The neutral bismuth vacancy in Ba1 Bi1 Cu1 Te3 (space group P-1, no. 2) (36-atom simulation cell) was studied in HSE06, where its calculated largest energy gap near the Fermi level equals 1.540 eV and its calculated HOMO-LUMO gap equals 0.000 eV.